First-principles data

La2Sn6Zn3 (space group Cmcm, #63) was studied in DFT (r2SCAN), where its 5s orbital population per Sn atom (occupied states) equals 1.5, its occupied Sn 5s band center relative to the Fermi level equals -7.57 eV, its 5p orbital population per Sn atom (occupied states) equals 2.9 and its occupied Sn 5p band center relative to the Fermi level equals -2.90 eV.

Within DFT (r2SCAN), Ga2Mn2Si (space group P-3m1, #164) is found to have a 3p orbital population per Si atom (occupied states) of 2.8 and an occupied Si 3p band center relative to the Fermi level of -3.96 eV.

Within r2SCAN+rVV10, C14H14F3NO2 (space group P-1, #2) is found to have a 2p orbital population per C atom (occupied states) of 2.7, a mean energy of the filled carbon 2p states measured from the valence band edge of -4.72 eV, a 1s orbital population per H atom (occupied states) of 0.7, a mean energy of the filled hydrogen 1s states measured from the valence band edge of -5.43 eV, a 2p orbital population per O atom (occupied states) of 4.7 and a mean energy of the filled oxygen 2p states measured from the valence band edge of -3.74 eV.

Within r2SCAN+rVV10, C26H20MnN10O4S2 (space group P-1, #2) is found to have a 3d orbital population per Mn atom (occupied states) of 5.2, a mean energy of the filled manganese 3d states measured from the valence band edge of -1.87 eV, a 2p orbital population per C atom (occupied states) of 2.4, a mean energy of the filled carbon 2p states measured from the valence band edge of -6.32 eV, a 2p orbital population per O atom (occupied states) of 4.5 and a mean energy of the filled oxygen 2p states measured from the valence band edge of -6.58 eV.

AuNSc2Zr (space group P4/mmm, #123) was studied in DFT (r2SCAN), where its 2p orbital population per N atom (occupied states) equals 4.2 and its occupied N 2p band center relative to the Fermi level equals -4.49 eV.

Within r2SCAN+rVV10, C6H8N2O2 (space group P-1, #2) is found to have a 2p orbital population per N atom (occupied states) of 3.6 and a mean energy of the filled nitrogen 2p states measured from the valence band edge of -6.03 eV.

Cl8Hg2KSc (space group P-1, #2) was studied in r2SCAN+rVV10, where its 3p orbital population per K atom (occupied states) equals 6.0, its mean energy of the filled potassium 3p states measured from the valence band edge equals -11.20 eV, its 5d orbital population per Hg atom (occupied states) equals 9.9, its mean energy of the filled mercury 5d states measured from the valence band edge equals -5.41 eV, its 3d orbital population per Sc atom (occupied states) equals 1.5 and its 3p orbital population per Cl atom (occupied states) equals 5.5.

Within r2SCAN+U, CrNiO6Te (space group P-31c, #163) is found to have a 3d orbital population per Ni atom (occupied states) of 8.2, an occupied Ni 3d band center relative to the Fermi level of -2.90 eV, a 3d orbital population per Cr atom (occupied states) of 3.9, an occupied Cr 3d band center relative to the Fermi level of -3.09 eV, a 5s orbital population per Te atom (occupied states) of 0.7 and an occupied Te 5s band center relative to the Fermi level of -10.04 eV.

SnC5ONH4SCl (space group P-1, #2) was studied in r2SCAN+rVV10, where its 2p orbital population per N atom (occupied states) equals 2.3, its mean energy of the filled nitrogen 2p states measured from the valence band edge equals -6.94 eV, its 1s orbital population per H atom (occupied states) equals 0.6, its mean energy of the filled hydrogen 1s states measured from the valence band edge equals -6.33 eV, its 5s orbital population per Sn atom (occupied states) equals 1.8 and its mean energy of the filled tin 5s states measured from the valence band edge equals -4.42 eV.

Within DFT (r2SCAN), Au2ZrGa (space group I4/mmm) is found to have a 4p orbital population per Ga atom (occupied states) of 2.5 and an occupied Ga 4p band center relative to the Fermi level of -3.55 eV.

Within DFT (r2SCAN), Bi2Pt5 (space group C2/c, #15) is found to have a 5d orbital population per Pt atom (occupied states) of 9.0, an occupied Pt 5d band center relative to the Fermi level of -3.13 eV, a 6s orbital population per Bi atom (occupied states) of 1.8, an occupied Bi 6s band center relative to the Fermi level of -11.27 eV, a 6p orbital population per Bi atom (occupied states) of 3.0 and an occupied Bi 6p band center relative to the Fermi level of -4.09 eV.

Within r2SCAN+rVV10, C18H18FNO (space group P-1, #2) is found to have a 2p orbital population per N atom (occupied states) of 3.8, a mean energy of the filled nitrogen 2p states measured from the valence band edge of -5.31 eV, a 2p orbital population per F atom (occupied states) of 5.2 and a mean energy of the filled fluorine 2p states measured from the valence band edge of -6.47 eV.

PdPtTe4 (space group P2/m) was studied in r2SCAN+rVV10, where its 5p orbital population per Te atom (occupied states) equals 4.1 and its occupied Te 5p band center relative to the Fermi level equals -3.68 eV.

Within DFT (r2SCAN), AgZn4Ga (space group C2/m) is found to have a 4d orbital population per Ag atom (occupied states) of 9.8, an occupied Ag 4d band center relative to the Fermi level of -5.54 eV, a 3d orbital population per Zn atom (occupied states) of 10, an occupied Zn 3d band center relative to the Fermi level of -7.85 eV, a 4s orbital population per Ga atom (occupied states) of 1.6 and an occupied Ga 4s band center relative to the Fermi level of -6.75 eV.

Within DFT (r2SCAN), Y5Sc4Al4 (space group C2/m) is found to have a 4d orbital population per Y atom (occupied states) of 2.0, an occupied Y 4d band center relative to the Fermi level of -1.31 eV, a 3d orbital population per Sc atom (occupied states) of 1.8, an occupied Sc 3d band center relative to the Fermi level of -1.06 eV, a 3p orbital population per Al atom (occupied states) of 2.7 and an occupied Al 3p band center relative to the Fermi level of -1.60 eV.

Within DFT (r2SCAN), YFeGa4 (space group P21/m) is found to have a 4d orbital population per Y atom (occupied states) of 2.2, an occupied Y 4d band center relative to the Fermi level of -2.71 eV, a 3d orbital population per Fe atom (occupied states) of 6.9, an occupied Fe 3d band center relative to the Fermi level of -2.28 eV, a 4s orbital population per Ga atom (occupied states) of 1.1 and an occupied Ga 4s band center relative to the Fermi level of -6.50 eV.

Ru3Sn7 (space group Im-3m) was studied in DFT (r2SCAN), where its 4d orbital population per Ru atom (occupied states) equals 7.6, its occupied Ru 4d band center relative to the Fermi level equals -1.94 eV, its 5s orbital population per Sn atom (occupied states) equals 1.4, its occupied Sn 5s band center relative to the Fermi level equals -7.15 eV, its 5p orbital population per Sn atom (occupied states) equals 2.4 and its occupied Sn 5p band center relative to the Fermi level equals -3.25 eV.

Within DFT (r2SCAN), Ga2InSr (space group Pnma, #62) is found to have a 5s orbital population per In atom (occupied states) of 1.1, an occupied In 5s band center relative to the Fermi level of -5.76 eV, a 5p orbital population per In atom (occupied states) of 2.1, an occupied In 5p band center relative to the Fermi level of -3.07 eV, a 4s orbital population per Ga atom (occupied states) of 1.1 and an occupied Ga 4s band center relative to the Fermi level of -6.39 eV.

InK6O4 (space group P6_3mc, #186) was studied in DFT (r2SCAN), where its 3p orbital population per K atom (occupied states) equals 5.9, its occupied K 3p band center relative to the Fermi level equals -16.47 eV, its 5s orbital population per In atom (occupied states) equals 0.7, its occupied In 5s band center relative to the Fermi level equals -6.96 eV, its 5p orbital population per In atom (occupied states) equals 0.8 and its occupied In 5p band center relative to the Fermi level equals -4.91 eV.

Ba3C4Ir (space group C2/m, #12) was studied in DFT (r2SCAN), where its 5p orbital population per Ba atom (occupied states) equals 6.0, its occupied Ba 5p band center relative to the Fermi level equals -14.15 eV, its 5d orbital population per Ir atom (occupied states) equals 8.2, its occupied Ir 5d band center relative to the Fermi level equals -2.43 eV, its 2p orbital population per C atom (occupied states) equals 3.4 and its occupied C 2p band center relative to the Fermi level equals -4.80 eV.

CuNbO3 (space group R-3c, #167) was studied in DFT (r2SCAN), where its 3d orbital population per Cu atom (occupied states) equals 9.7, its mean energy of the filled copper 3d states measured from the valence band edge equals -0.78 eV, its 4d orbital population per Nb atom (occupied states) equals 2.6, its mean energy of the filled niobium 4d states measured from the valence band edge equals -5.71 eV, its 2p orbital population per O atom (occupied states) equals 4.9 and its mean energy of the filled oxygen 2p states measured from the valence band edge equals -4.86 eV.

Sc5CoIn2 (space group Pbam) was studied in DFT (r2SCAN), where its 3d orbital population per Sc atom (occupied states) equals 1.8, its occupied Sc 3d band center relative to the Fermi level equals -1.33 eV, its 3d orbital population per Co atom (occupied states) equals 7.8, its occupied Co 3d band center relative to the Fermi level equals -2.14 eV, its 5s orbital population per In atom (occupied states) equals 1.3 and its occupied In 5s band center relative to the Fermi level equals -5.88 eV.

SrMgIn6 (space group Amm2) was studied in DFT (r2SCAN), where its 5s orbital population per In atom (occupied states) equals 1.3, its occupied In 5s band center relative to the Fermi level equals -5.03 eV, its 5p orbital population per In atom (occupied states) equals 2.1 and its occupied In 5p band center relative to the Fermi level equals -2.70 eV.

Within r2SCAN+rVV10, BrGdHN (space group P6_3mc, #186) is found to have a 5d orbital population per Gd atom (occupied states) of 1.4, a mean energy of the filled gadolinium 5d states measured from the valence band edge of -1.93 eV, a 4f orbital population per Gd atom (occupied states) of 7.1, a mean energy of the filled gadolinium 4f states measured from the valence band edge of -3.11 eV, a 2p orbital population per N atom (occupied states) of 4.2 and a mean energy of the filled nitrogen 2p states measured from the valence band edge of -1.51 eV.